Computed values

amorphous InGaZnO4 (cooled at 270 K/ps), In atom (bonded to 5 O; 3.69 Å from the defect) at an O vacancy (charge +2; the missing O was bonded to 1 In, 1 Ga and 1 Zn; nearest metals In at 2.6 Å, Zn at 2.7 Å, Zn at 2.8 Å, Ga at 2.9 Å and In at 3.1 Å)
functional: LAK on r2SCAN geometries
remark: such values missed their lab check, which had only other elements; a learned potential made the glass; includes a lasting rearrangement of the glass
indium-115 quadrupolar coupling C_Q: 261 MHz